At the HSE06 ΔSCF level, an O atom (bonded to 1 C at 1.48 Å and 1 Si at 1.69 Å with an angle of 120°; 5.1 Å from the defect's centre; 0.6 Å into the amorphous SiO2 from the interface at the C face (000-1) of 4H-SiC) at an O vacancy (charge 0; 1.7 Å into the amorphous SiO2 from the interface at the C face (000-1) of 4H-SiC) in a stack of SiO₂ on the basal planes of 4H-SiC (remark: atoms' shifts narrowly missed their lab check; one small model of the interface) shows an O 1s core-electron binding energy shift (ΔCEBE), zeroed at the interior average of the amorphous SiO₂ film without the defect of -0.57 eV. According to optB86b-vdW on r2SCAN geometries, vacancy-mediated Hf diffusion in nickel monoaluminide (NiAl) (#221) (occupying the Al lattice site, associated with a missing Al atom) (remark: not checked against measurements) has an impurity–vacancy binding energy (positive if attractive) of 0.42 eV. At the r2SCAN ΔSCF on r2SCAN+rVV10 geometries level, a surface Ru atom (bonded to H, 6 Al and 4 Ru, and to C of the adsorbate; 0.1 Å above the adsorbate-free surface's top heavy atom) beside reacted ZnEt2 (split into C2H5Zn (on Ru) and C2H5 (on Ru)) on bare, unpassivated (110) RuAl (1.00 nm⁻² coverage) (remark: its lab check passed, but had no case like this; other products may be lower) shows a Ru 3d5/2 chemical shift referenced to the substrate's own Ru 3d5/2 line of 0.08 eV, an initial-state contribution to the Ru 3d5/2 core-level shift relative to the substrate peak of 0.16 eV and a final-state (screening) contribution to the Ru 3d5/2 binding energy shift from the substrate line of -0.08 eV. According to r2SCAN ΔSCF on r2SCAN+rVV10 geometries, a Hf atom (bonded to 4 N, and to 2 O of the surface) of intact adsorbed Hf(NMe2)4 on clean (1̄11) face of HfO₂ in the monoclinic phase (0.76 nm⁻² coverage) (remark: not checked against measurements; less sure for a transition metal in a compound) has a Hf 4f7/2 core-level shift referenced to Hf bound to 4 N in gaseous TDMAH of 0.39 eV, an initial-state part of the Hf 4f7/2 shift (relative to Hf bonded to 4 N in gaseous Hf(NMe2)4) of 1.30 eV and a final-state (screening) part of the Hf 4f7/2 shift (relative to Hf bonded to 4 N in gaseous Hf(NMe2)4) of -0.91 eV. At the HSE06 hybrid DFT level, interstitial H in a non-crystalline In-Ga-Zn mixed oxide (In:Ga:Zn = 5:1:6 by moles of metal) (site average, E_F at the conduction-band edge, referenced to ½H₂) (remark: a learned potential made the glass; not checked against measurements) shows a defect formation energy, q = +1 of -0.93 eV and a DFE in charge state -1 (hydride only in charge state -1) of 1.21 eV. At the r2SCAN meta-GGA level, an O atom (bonded to 1 In and 2 Zn; to 1 In and 3 Zn without the defect; 1.88 Å from the defect) at interstitial H (charge +1; as a hydroxyl; nearest metals Zn at 2.4 Å, Zn at 2.5 Å, Zn at 2.6 Å, In at 2.7 Å and Zn at 2.9 Å) in amorphous InGaZnO₄ (a-InGaZnO₄) (remark: not checked against measurements; a learned potential made the glass; includes a lasting rearrangement of the glass; without the cell's charged background, about 0.2 eV higher per unit of positive charge; with the core hole its sign may differ) shows an initial-state O 1s core-level shift (CLS) from the mean O binding energy in the defect-free film of -0.28 eV and a ΔE_B(O 1s, initial state) with respect to the same site in the defect-free cell of -0.04 eV. At the DFT (PBEsol) level, tetragonal (P42/nmc) HfO2 with Sc on 12.5% of the cation sites and compensating vacancies on 3.12% of the O sites (stress-free, one quasi-random Hf28Sc4O62 cell) (remark: not checked against measurements; the tetragonal cell is distorted, and is tetragonal only on average) shows a shortest lattice parameter of the pseudocubic cell of 5.058 Å, a length of the middle pseudocubic axis of 5.058 Å and a longest pseudocubic lattice parameter of 5.121 Å. At the PBEsol on rescaled r2SCAN geometries level, a free-standing 0.84 nm thick (001) film of NiSi (Pnma) (12 atomic layers, both faces Si-terminated and cut 0.59 Å above the next Ni layer, with 5.9 N atoms/nm² adsorbed in an ordered layer on the top face) (remark: not checked against measurements) shows a [E(slab + n N) − E(slab) − (n/2) E(N₂)]/n without ZPE of -0.23 eV. At the r2SCAN meta-GGA level, a Zn atom (bonded to 4 O; 3.01 Å from the defect) at interstitial H (charge +1; as a hydroxyl; nearest metals Zn at 2.6 Å, In at 2.6 Å, In at 2.6 Å, Zn at 3.0 Å and Ga at 3.0 Å) in amorphous phase of In-Ga-Zn-O with 2:1:1 cation stoichiometry (remark: such values missed their lab check; a learned potential made the glass) shows a ⁶⁷Zn quadrupole coupling constant (C_Q) of -24.6 MHz and an EFG tensor asymmetry of 0.79. At the B3LYP-D4/C-PCM level, the InAs model cluster InCl₂(H₂O)-AsH₂ at the second transition state of its indium–arsenic bond scission by HF in aqueous medium (3 further explicit waters, etchant at 1 mol/L, a path on which the metal first binds the new group; at this point: H transfer) shows a distance between the central In and the leaving As of 2.583 Å and an imaginary-mode frequency ν_i (magnitude) of 691 cm-1. At the RPBE//rev-vdW-DF2 level, the elementary step CH₂C(O)CHC(C)O* + * → CH₂C(CH)O* + CCO* on Ru(0001) shows a reaction barrier measured from the adsorbed reactant of 0.66 eV. At the HSE06 ΔSCF on r2SCAN geometries level, an In atom (with a share of the trapped electrons; neighbours O at 2.12, 2.23, 2.29 and 2.51 Å; H at 2.33 Å; nearest metal In at 2.98 Å; 2.1 Å from the defect) at an O vacancy holding one H (charge -1; as H on metal; the missing O was bonded to 2 In and 1 Zn; nearest metals Zn at 1.8 Å, In at 2.1 Å, In at 2.3 Å, In at 3.3 Å and In at 3.4 Å) in amorphous In-Ga-Zn oxide (In:Ga:Zn = 2:1:3) (remark: not checked against measurements; a learned potential made the glass; metals trap two of the electrons, and in HSE06 such forms are almost never as stable as charge +1; includes a lasting rearrangement of the glass; without the cell's charged background, about 0.2 eV higher per unit of positive charge) shows an E_B(In 3d) − ⟨E_B(In 3d, defect-free film)⟩ of -0.12 eV. At the scalar-relativistic MP2 level, the yttrium–niobium neutral-atom pair in isolation (lowest-lying state found, unrestricted orbitals) (remark: unlike r2SCAN's) shows a twice the total spin projection (2S_z) at 0.3 Å of 2, a twice the total spin projection (2S_z) at 1.3 Å of 2, a twice the total spin projection (2S_z) at 1.4 Å of 2, a twice the total spin projection (2S_z) at 1.5 Å of 2 and a twice the total spin projection (2S_z) at 1.6 Å of 2. According to HSE06 hybrid DFT, the Sb–N complex (Sb_{Si}–Nᵢ) in c-elemental silicon (total spin moment of 0 μB in the +2 charge state and 1 μB in the +1 charge state) (remark: such barriers missed their lab check, and real ones can be far lower) has a classical barrier for hole capture at charge state +1 (configuration-coordinate diagram) of 0.00 eV and a Marcus-theory energy barrier to hole capture, initial charge +1 of 0.00 eV. At the transition-state theory on r2SCAN+rVV10 with PBEsol's prefactor level, a single Rh adatom at a B-type step on Rh(111) with 50% Ru in the edge row, at every other site (remark: this method missed its lab check on barriers; the program warned about an electronic state; the slab's magnetism may be an artefact; the added element's arrangement is assumed) shows a jump rate per path over the step edge to the lower terrace at 25 °C of 2.6e+07 s⁻¹, a jump rate per path over the step edge to the lower terrace at 100 °C of 2.4e+08 s⁻¹, a jump rate per path over the step edge to the lower terrace at 250 °C of 3.1e+09 s⁻¹ and a jump rate per path over the step edge to the lower terrace at 400 °C of 1.3e+10 s⁻¹. At the a collision-limit estimate on ωB97M(2)//PBE0-D3(BJ) level, the gas-phase reaction Ta(allyl)Cl4 → TaCl4 + allyl (remark: not checked against measurements) shows a log10 k_∞ (s⁻¹), upper bound, 200 °C of -2.1, a log10 k_∞ (s⁻¹), upper bound, 300 °C of 1.6 and a log10 k_∞ (s⁻¹), upper bound, 400 °C of 4.1. At the scalar-relativistic r2SCAN level, the gold–bismuth neutral-atom pair in isolation (lowest of the calculated electronic states) shows a HOMO level at 0.45 Å separation of -4.42 eV, a HOMO level at 0.5 Å separation of -3.63 eV, a HOMO level at 0.6 Å separation of -2.95 eV, a HOMO level at 0.7 Å separation of -3.74 eV, a HOMO level at 0.8 Å separation of -4.48 eV and a HOMO level at 0.9 Å separation of -5.68 eV. According to DFT (PBEsol), randomly distributed H interstitials in iridium (Ir) (#225) (defect-to-lattice-site ratio 12.0:100) has a D_calc of 22.2 g/cm^3 and a relative volume difference from the pristine crystal with the same number of sites (uncertain by 0.5 percentage points or more) of 2.2 %. According to r2SCAN+rVV10, fluorinated bixbyite In2O3(111), with 3.4 bridging F per nm² (remark: a thin slab's edges, which may be those of its other face) has an energy of the top of the valence band relative to the vacuum level of -7.25 eV and an absolute CBM position (vacuum level at 0) of -5.48 eV. According to r2SCAN+rVV10, Rh_2 adsorbed on the (2×1) O/W(110) surface with 0.50 ML O in triply coordinated sites (most stable structure found, including reactions with the surface) (remark: this method missed its lab check; it reacts with the surface, and a lower structure may well be missing) has an average adatom–adatom binding energy per atom of the cluster, isolated-adatom reference (positive = attractive) of 0.01 eV, an E_f/atom, referenced to the bulk metal of 0.66 eV and a mean adsorption energy per atom relative to free atoms (positive = exothermic) of 5.13 eV. According to DFT-LDA, rutile TiO2 ((001) film strained 25% of the way to the lattice of RhO2, space group P42/mnm, the ideal rutile cell's axes a ≤ b) (remark: the same calculation in r2SCAN+rVV10 missed its lab check; r2SCAN+rVV10 missed a lab check of how strain shifts anatase's soft mode; undoped rutile TiO2 comes out much too soft) has a soft TO mode frequency for E ∥ a of 140 cm-1, a soft-mode wavenumber along b of 140 cm-1, a soft-mode frequency along the c axis of 136 cm-1, a proportion of the ionic dielectric response along a arising from the soft phonon of 0.96, a ratio of the soft-mode dielectric strength to the ionic permittivity along b of 0.96 and a Δε_soft/ε_ion along c of 1. According to r2SCAN+rVV10, one CO molecule in hydrogenated amorphous silicon carbonitride (SiCN:H) with 21% H (modelled as Si46N32C26H28) (at one cell's bottleneck, in a ring of 11 Si, 7 C and 4 N atoms, centred 1.87 Å from the nearest atom of the undisturbed glass, closest contact O to H 2.07 Å, at the transition state) (remark: the glass is a bond-switching model; for the intact gas, which may also react with the glass) has a harmonic wavenumber ν̃ of the highest-frequency guest mode in a rigid glass matrix of 2130 cm-1, a 2nd highest harmonic vibrational wavenumber of the guest in the rigid glass of 290 cm-1, a harmonic vibrational frequency of the guest's 3rd highest mode with the glass atoms frozen of 190 cm-1, a 4th highest harmonic vibrational wavenumber of the guest in the rigid glass of 170 cm-1 and a 5th highest harmonic vibrational wavenumber of the guest in the rigid glass of 80 cm-1. At the r2SCAN meta-GGA level, the clean, flat bcc Mo(110) surface (primitive surface unit cell) (remark: not checked against measurements) shows an electron band-switching probability on reflection of 0.07. According to r2SCAN+rVV10, germanium-doped ZrO₂, monoclinic P21/c polymorph, 3.12% cation-site doping (fully relaxed, single Zr₃₁GeO₆₄ SQS) (remark: not checked against measurements) has an energy referenced to the polar Pca21 structure of -30.9 meV per formula unit. According to r2SCAN meta-GGA, an extra Ga atom in porous organosilicate glass (SiCOH) with two methyl groups to three Si (charge 0, mean over cells' lowest sites) (remark: not checked against measurements; the glass is a bond-switching model) has an E_sol (ref. bulk Ga) of 2.46 eV and a solution energy with a gas-phase Ga atom as reference of -0.38 eV. At the PBEsol on HSE06 geometries level, a Mg substitutional on Al (Mg_{Al}) in α-aluminum(III) oxide (charge +1, spin 1, about C1 symmetry, nucleus: O with 3 Al at 1.86 to 2.04 Å, 6.18 Å from the atom with the most spin) shows an isotropic ¹⁷O HFCC of -10.9 MHz, a uniaxial hyperfine constant b of the oxygen-17 nucleus (A∥ = a + 2b) of -34.7 MHz, an eQV_zz/h at the ¹⁷O nucleus of -6.90 MHz and a net unpaired spin inside the atomic Voronoi polyhedron of 0.446 electrons. According to B2GP-PLYP-D3(BJ)//ωB97X-D3(BJ), the gas-phase ion-pair formation e⁻ + MnH → Mn⁺ + H⁻ + e⁻ (remark: not checked against measurements; a ground state's spin is unsure) has a 0 K thermochemical threshold energy of 8.30 eV. According to DFT (PBEsol), a freestanding [101̄0]-oriented nanowire, 0.56 nm in diameter, of cobalt metal (Co) (#194) (10 atoms/cell) (remark: this method missed its lab check on elements' work functions) has a work function of 4.29 eV. According to r2SCAN+rVV10 with PBEsol's Born charges and ε∞, rutile-type TiO₂ with 1 In and 1 Sb substituted on the Ti sublattice per 8-formula-unit cell (lowest-energy ordering found, stress-free Cm structure, ideal rutile setting with a ≤ b, clamped single-domain response at 0 K) (remark: this method missed its lab check; the cell is polar, so this may be a frozen ferroelectric's response; undoped rutile TiO2 comes out much too soft) has a secant permittivity along c between ±1 MV/cm of 143, a P(1 MV/cm) − P(0) along c in the stiffer sense of 10.14 μC/cm2, an electrostatic energy density stored under a c-axis field of 1 MV/cm in the stiffer sense of 4.60 J/cm³, an electric polarisation induced by a 1 MV/cm field in the more polarisable sense of the c axis of 14.93 μC/cm2 and a c-axis energy storage density (ESD) at 1 MV/cm for the softer polarity of 7.40 J/cm³. According to HSE06-D3(BJ)//r2SCAN+rVV10, the ligand transfer F* + Si(CH3)4 → CH3* + SiF(CH3)3, which hands CH3 to a top Zr atom (originally bonded to 6 F) on ZrF₄ (β polymorph), (100) surface (cell area 1.54 nm²) (remark: r2SCAN+rVV10 missed its lab check on barriers; a lower path may exist) has an E_a from the adsorbed state of 1.56 eV, a relative energy of the transition state, with the separated reactants as zero of 1.03 eV, a reverse barrier height referenced to the adsorbed products of 1.28 eV and an effective activation energy E_a,eff (largest uphill climb from any state to a later one, desorption included) of 1.56 eV. At the optB88-vdW//rev-vdW-DF2 level, splitting of chemisorbed SiCl₃I into adsorbed SiCl₂I and a chlorine adatom on Si-terminated CoSi₂(111) (remark: not checked against measurements) shows a reaction energy E_rxn, non-interacting separate adsorbates of -0.78 eV. According to ωB97X-D3(BJ), gaseous CrCl3 (name: chromium trichloride) has a harmonic vibrational wavenumber (mode 1 of 6, in increasing order) of 70 cm-1, a harmonic vibrational wavenumber (mode 2 of 6, in increasing order) of 107 cm-1, a harmonic vibrational wavenumber (mode 3 of 6, in increasing order) of 108 cm-1, a harmonic vibrational wavenumber (mode 4 of 6, in increasing order) of 387 cm-1, a harmonic vibrational wavenumber (mode 5 of 6, in increasing order) of 511 cm-1 and a harmonic vibrational wavenumber (mode 6 of 6, in increasing order) of 511 cm-1.